[RPBE//rev-vdW-DF2] Cl adatom on Al/Rh-terminated RhAl(110) pre-dosed with CH at 7.9 nm⁻², A = 1.01 nm² (remark: the same calculation in rev-vdW-DF2 missed its lab check on clean surfaces; the surface itself rearranges; the search may have missed a lower arrangement of the layer): adsorption energy (negative if bound) = -3.27 eV, change in adsorption energy from the clean surface (positive if weaker) = -0.27 eV
[RPBE//rev-vdW-DF2] CH3 adsorbed on the Rh(111) surface precovered with 3.0 × 10^14 PF3/cm², A = 1.01 nm² (remark: the same calculation in rev-vdW-DF2 missed its lab check on clean surfaces): adsorption energy (negative if bound) = -1.33 eV, change in adsorption energy from the clean surface (positive if weaker) = 0.09 eV
[optB88-vdW//rev-vdW-DF2] Ru(acac)3 adsorbed on Ru(0001) precovered with 5.7 NH per nm², 1.59 nm² cell, acac: acetylacetonate (remark: the same calculation in rev-vdW-DF2 missed its lab check on clean surfaces): adsorption energy (negative if bound) = -2.08 eV, change in adsorption energy from the clean surface (positive if weaker) = 1.00 eV
[rev-vdW-DF2//r2SCAN+rVV10] N2H4 adsorbed on hydroxylated monoclinic HfO2(001) with 7.6 × 10¹⁴ bridging OH per cm², adsorbed without dissociation, 0.95/nm² (remark: not checked against measurements): adsorption energy (negative if bound) = -1.28 eV
[rev-vdW-DF2//r2SCAN+rVV10] RuCp2 adsorbed on bare GaSb(110), coverage 0.63 per nm², intact (remark: the same calculation in r2SCAN+rVV10 missed its lab check): adsorption energy (negative if bound) = -0.54 eV
[optB88-vdW//rev-vdW-DF2] SiH2I2 on the Si-terminated IrSi(011) surface (axes b < a < c) with a precoverage of 8.3 I per nm², A = 1.57 nm² (remark: the same calculation in rev-vdW-DF2 missed its lab check on clean surfaces): adsorption energy (negative if bound) = -0.69 eV
[ωB97M-V//r2SCAN+rVV10] ClF3 adsorbed on a free monolayer of WS2, coverage 0.72 per nm², intact (remark: not checked against measurements): adsorption energy (negative if bound) = -0.21 eV
[r2SCAN+rVV10] adsorbed F2 on a hydroxylated wurtzite ZnO(10-10) slab with 3.0 terminal OH, 3.0 bridging OH and 3.0 H2O per square nanometre, adsorbed without dissociation, 0.75/nm² (remark: not checked against measurements; at best metastable, as a reacted form is lower in r2SCAN+rVV10): adsorption energy (negative if bound) = -0.24 eV
[RPBE-D3//r2SCAN+rVV10] SiMe3Cl adsorbed on GaN(10-10), with one OH on each top Ga and one H on each top N, adsorbed without dissociation, 1.01/nm² (remark: not checked against measurements; at best metastable, as a reacted form is lower in r2SCAN+rVV10): adsorption energy (negative if bound) = -0.49 eV
[r2SCAN+rVV10 in VASP] pentakis(dimethylamino)tantalum on bare platinum (111), adsorbed without dissociation, 0.94/nm² (remark: this method missed its lab check; partly dissociated, with a bond stretched by over 18%): adsorption energy (negative if bound) = -2.24 eV
[r2SCAN+rVV10//rev-vdW-DF2] Cl adatom on Al/Ni-terminated NiAl(110) pre-dosed with CH3CH(CH2)CH3 at 3.2 nm⁻², A = 0.94 nm² (remark: the same calculation in rev-vdW-DF2 missed its lab check on clean surfaces): adsorption energy (negative if bound) = -3.65 eV, change in adsorption energy from the clean surface (positive if weaker) = -0.19 eV
[rev-vdW-DF2//r2SCAN+rVV10] enol-Hacac adsorbed on clean NiO(100), adsorbed without dissociation, 0.73/nm² (remark: not checked against measurements; no Hubbard U): adsorption energy (negative if bound) = -1.01 eV
[optB88-vdW//rev-vdW-DF2] cyclohexa-1,3-diene on Mo(110) pre-covered with C6H6 at 1.7 per nm², 1.75 nm² cell, chd: 1,3-cyclohexadiene (remark: the same calculation in rev-vdW-DF2 missed its lab check on clean surfaces): adsorption energy (negative if bound) = -2.30 eV
[r2SCAN+rVV10] XeF2 adsorbed on hydroxylated bixbyite In2O3(111) with 3.4 × 10¹⁴ bridging OH per cm², adsorbed without dissociation, 0.56/nm² (remark: not checked against measurements; at best metastable, as a reacted form is lower in r2SCAN+rVV10): adsorption energy (negative if bound) = -0.74 eV
[RPBE//rev-vdW-DF2] Cl(ads) as an atomic adsorbate on Al-terminated Ni2Al3(10-11) (remark: the same calculation in rev-vdW-DF2 missed its lab check): adsorption energy (negative if bound) = -3.99 eV, formation energy (against HCl(g) and H2(g)) = -1.79 eV
[r2SCAN+rVV10//rev-vdW-DF2] adsorbed H2 on Si-terminated CoSi2(111) carrying 10.8 pre-adsorbed H per nm², A = 1.12 nm² (remark: the same calculation in rev-vdW-DF2 missed its lab check on clean surfaces): adsorption energy (negative if bound) = -0.05 eV, change in adsorption energy from the clean surface (positive if weaker) = -0.01 eV
[optB88-vdW//rev-vdW-DF2] Al(CH3CH(CH2)CH3)3 adsorbed on Al-terminated RuAl(100) precovered with 1.9 acac per nm², 1.61 nm² cell, acac: acetylacetonate (remark: the same calculation in rev-vdW-DF2 missed its lab check on clean surfaces): adsorption energy (negative if bound) = -2.23 eV
[rev-vdW-DF2//r2SCAN+rVV10] SiH2Cl2 adsorbed on graphite(0001), adsorbed without dissociation, 0.77/nm² (remark: not checked against measurements): adsorption energy (negative if bound) = -0.35 eV
[RPBE//rev-vdW-DF2] Cl atom on the mixed Al/Co-terminated CoAl(110) surface carrying 14.3 extra Al per nm², A = 0.91 nm² (remark: the same calculation in rev-vdW-DF2 missed its lab check on clean surfaces): adsorption energy (negative if bound) = -4.06 eV, change in adsorption energy from the clean surface (positive if weaker) = -0.82 eV
[optB88-vdW//rev-vdW-DF2] AlH2(dmap) adsorbed on Al/Cu-terminated θ-CuAl2(101), dmap: 1-dimethylamino-2-propoxide (remark: the same calculation in rev-vdW-DF2 missed its lab check; a bond is so stretched that an adsorbate may be little more than its pieces): adsorption energy (negative if bound) = -1.74 eV, formation energy (against Al(s), CH4(g), H2O(g), NH3(g) and H2(g)) = 1.72 eV
[ωB97M-V//r2SCAN+rVV10] CF2 adsorbed on α-cristobalite SiO2(101) with 4.9 Si-H per nm², coverage 0.61 per nm², intact (remark: not checked against measurements; at best metastable, as a reacted form is lower in r2SCAN+rVV10): adsorption energy (negative if bound) = -0.20 eV
[ωB97M-V//r2SCAN+rVV10] SiMe3Cl adsorbed on hydroxylated MgO(111), with 13.1 bridging OH per nm², adsorbed without dissociation, 1.09/nm² (remark: not checked against measurements): adsorption energy (negative if bound) = -0.50 eV
[r2SCAN+rVV10//rev-vdW-DF2] adsorbed CH3CH(CH3)OH on Ir(111) bearing 1.9 preadsorbed 1,1,1,5,5,5-hexafluoroacetylacetonate (hfac) groups per nm², 1.61 nm² cell, hfac: hexafluoroacetylacetonate (remark: the same calculation in rev-vdW-DF2 missed its lab check on clean surfaces): adsorption energy (negative if bound) = -1.37 eV
[r2SCAN+rVV10] WF6 adsorbed on the β-Si3N4(0001) surface bearing 6.0 Cl and 6.0 NH groups per nm², adsorbed without dissociation, 0.67/nm² (remark: not checked against measurements; at best metastable, as a reacted form is lower in r2SCAN+rVV10): adsorption energy (negative if bound) = -0.24 eV
[r2SCAN+rVV10] TaCl5 on p(2×1)-O/W(110), 0.5 ML O in threefold hollows, adsorbed without dissociation, 0.88/nm² (remark: not checked against measurements; at best metastable, as a reacted form is lower in r2SCAN+rVV10): adsorption energy (negative if bound) = -1.74 eV
[r2SCAN+rVV10] CF2 adsorbate on chlorinated α-Al2O3(0001) with σ(terminal Cl) = 5.1 nm⁻² and σ(bridging OH) = 5.1 nm⁻², adsorbed without dissociation, 0.73/nm² (remark: not checked against measurements; at best metastable, as a reacted form is lower in r2SCAN+rVV10; a bond of the surface opens): adsorption energy (negative if bound) = -0.79 eV
[r2SCAN+rVV10//rev-vdW-DF2] CO adsorbed on Si-terminated NbSi2(10-12) precovered with 11.7 O per nm², 1.53 nm² cell (remark: the same calculation in rev-vdW-DF2 missed its lab check on clean surfaces; the surface itself rearranges; the layer rearranges into a higher form than its reference, and a lower one may exist; the layer has a lower arrangement that the search missed; may include a further rebuilding of the surface): adsorption energy (negative if bound) = -1.48 eV, change in adsorption energy from the clean surface (positive if weaker) = -0.02 eV
[rev-vdW-DF2//r2SCAN+rVV10] adsorbed PH3 on rutile GeO2(110) after fluorination to 5.6 terminal plus 5.6 bridging F per nm², adsorbed without dissociation, 0.93/nm² (remark: not checked against measurements; depends on the slab's thickness): adsorption energy (negative if bound) = -0.27 eV
[rev-vdW-DF2] SiH2Cl2 adsorbed on the CO-precovered (3.4 nm⁻²), Co/Si-terminated CoSi(100) surface, A = 1.17 nm² (remark: this method missed its lab check on clean surfaces): adsorption energy (negative if bound) = -1.76 eV
[rev-vdW-DF2] SiH2Cl2 adsorbate on a tetragonal WSi2(112) slab with Si termination and a pre-existing F adlayer of 14.5 atoms nm⁻², A = 1.24 nm² (remark: this method missed its lab check on clean surfaces; the surface itself rearranges; the layer rearranges into a lower form than its reference; the layer has a lower arrangement that the search missed; may include a further rebuilding of the surface): adsorption energy (negative if bound) = -0.34 eV, change in adsorption energy from the clean surface (positive if weaker) = 0.04 eV
[rev-vdW-DF2] SiH2I2 adsorbed on Si-terminated MnP-type RhSi(011) (axes b < a < c) precovered with 8.2 I per nm², 1.58 nm² cell (remark: this method missed its lab check on clean surfaces): adsorption energy (negative if bound) = -0.53 eV
[r2SCAN+rVV10] HNMe2 adsorbed on TiN(111), with a full layer of F in the places of the next N, adsorbed without dissociation, 1.08/nm² (remark: not checked against measurements; an idealized termination): adsorption energy (negative if bound) = -0.36 eV